HSE06-D3//r2SCAN+rVV10 gives acetic acid adsorbed on amorphous Al2O3 with 7.2 OH per nm² (coverage 0.90 per nm², intact) (remark: not checked against measurements; one small patch, and a learned potential made the glass; the surface is metastable, as it has a lower form) an E_ad (negative values indicate attraction to the surface) of -1.33 eV.
RPBE-D3//r2SCAN+rVV10 predicts that SiMe4 adsorbed on bare anatase TiO2(101) (coverage 0.86 per nm², intact) (remark: not checked against measurements) has an E_ad (negative values indicate attraction to the surface) of -0.68 eV.
RPBE-D3//r2SCAN+rVV10 predicts that PH3 adsorbed on amorphous SiO2 with 4.1 F per nm² (coverage 0.69 per nm², intact) (remark: not checked against measurements; one small patch, and a learned potential made the glass; the surface is metastable, as it has a lower form) has an E_ad (negative values indicate attraction to the surface) of -0.26 eV.
r2SCAN+rVV10 gives H2 adsorbed on hydroxylated bixbyite In2O3(111), with 3.4 bridging OH per nm² (coverage 0.56 per nm², intact) (remark: not checked against measurements) an E_ad (negative values indicate attraction to the surface) of -0.12 eV.